First-principles data

NbCuSn (010) surface (space group No. 62), 7.8 Å film
functional: r²SCAN+SOC
remark: doubtful: it includes the strain energy of another functional's geometry
γ_surf: 1.71 J/m²

Ti2C (100) surface (space group No. 62), 5.0 Å film
functional: LDA
remark: doubtful: it includes the strain energy of another functional's geometry
γ_surf: 2.96 J/m²

Ca3CuIn3Si2 (10-10) surface (space group No. 189), 18.7 Å film
functional: LDA
remark: doubtful: it includes the strain energy of another functional's geometry
γ_surf: 1.03 J/m²

Fe2Pd8Ag (100) surface (space group No. 12), 6.6 Å film
functional: r²SCAN
γ_surf: 1.91 J/m²

ε-Fe3Ge (10-11) surface, 9.0 Å film
functional: PBEsol
γ_surf: 2.34 J/m²

Cr4N (110) surface (space group No. 43), 9.4 Å film
functional: MACE-MPA-0 (machine-learned potential)
γ_surf: 2.79 J/m²

NbVO5 (100) surface (space group No. 129), 16.9 Å film
functional: optPBE-vdW
remark: doubtful: it includes the strain energy of another functional's geometry
γ_surf: 0.79 J/m²

Ni8P (110) surface (space group No. 139), 10.3 Å film
functional: HSE12s
remark: doubtful: it includes the strain energy of another functional's geometry
γ_surf: 0.64 J/m²

HfZrGa2 (110) surface (space group No. 109), 8.1 Å film
functional: HISS
remark: doubtful: it includes the strain energy of another functional's geometry
γ_surf: 1.90 J/m²

MgSn5Te6 (010) surface (space group No. 12), 6.6 Å film
functional: vdW-DF3-opt1
remark: doubtful: it includes the strain energy of another functional's geometry
γ_surf: 0.56 J/m²

Sr2NH (10-10) surface (space group No. 166), 5.4 Å film
functional: HSE06
remark: doubtful: it includes the strain energy of another functional's geometry
γ_surf: 0.91 J/m²

Sn5As4P (001) surface (space group No. 139), 14.2 Å film
functional: PBEsol
γ_surf: 0.44 J/m²

SrCa3Ge2 (110) surface (space group No. 26), 8.5 Å film
functional: r²SCAN+D3(BJ)-ATM
γ_surf: 0.89 J/m²

ZnHfN2 (110) surface (space group No. 122), 8.3 Å film
functional: PBEsol
γ_surf: 1.78 J/m²

Zr2AuAg (space group I4/mmm), (100) surface, 8.5 Å film
functional: PET-MAD-S 1.6 (machine-learned potential)
γ_surf: 1.56 J/m²

ZrPtZn2 (110) surface (space group No. 216), 6.7 Å film
functional: PBEsol
γ_surf: 1.60 J/m²

Cs2Tl3Cl5 (100) surface (space group No. 12), 20.0 Å film
functional: HISS
remark: doubtful: it includes the strain energy of another functional's geometry
γ_surf: 0.19 J/m²

V3Ru2 (110) surface (space group No. 123), 6.3 Å film
functional: r²SCAN+rVV10
γ_surf: 3.11 J/m²

CoSn4 (110) surface (space group No. 142), 6.5 Å film
functional: PBEsol
γ_surf: 0.80 J/m²

hexagonal GeO2 (10-11) surface, 13.8 Å film
functional: r²SCAN+D3(BJ)
γ_surf: 1.64 J/m²

Y4ScAu5 (110) surface (space group No. 123), 9.9 Å film
functional: SevenNet-l3i5 (machine-learned potential)
γ_surf: 0.67 J/m²

SrZn2Ge2 (100) surface (space group No. 129), 4.3 Å film
functional: PET-OMat-S (machine-learned potential)
γ_surf: 0.62 J/m²

InSbTe2 (10-10) surface (space group No. 166), 6.4 Å film
functional: SCAN+rVV10
remark: doubtful: it includes the strain energy of another functional's geometry
γ_surf: 0.39 J/m²

Pb3S2Se (space group Immm), (100) surface, 10.5 Å film
functional: WC
remark: doubtful: it includes the strain energy of another functional's geometry
γ_surf: 0.54 J/m²

MgTi2C (11-20) surface (space group No. 166), 7.7 Å film
functional: HSE06
remark: doubtful: it includes the strain energy of another functional's geometry
γ_surf: 2.31 J/m²

Pd2Au2AgCu2 (001) surface (space group No. 12), 11.8 Å film
functional: r²SCAN+SOC
γ_surf: 1.48 J/m²

LaYNi2Ge4 (space group Amm2), (110) surface, 5.9 Å film
functional: r²SCAN+rVV10
remark: doubtful: it includes the strain energy of another functional's geometry
γ_surf: 1.40 J/m²

cotunnite (PbCl2) (space group No. 62), (110) slab, 5.4 Å film
functional: LDA
remark: doubtful: it includes the strain energy of another functional's geometry
γ_surf: 0.32 J/m²

ScV2 (110) surface (space group No. 139), 11.2 Å film
functional: HSE06
remark: doubtful: it includes the strain energy of another functional's geometry
γ_surf: 2.18 J/m²

GaAlS3 (010) surface (space group No. 62), 3.6 Å film
functional: PBEsol
γ_surf: 0.36 J/m²

Hf2Zr2NbN5 (space group I4mm), (110) surface, 4.5 Å film
functional: PBEsol
γ_surf: 1.63 J/m²

ZnInF6 (space group R-3), (11-20) surface, 7.9 Å film
functional: r²SCAN+rVV10+SOC
remark: doubtful: it includes the strain energy of another functional's geometry
γ_surf: 0.71 J/m²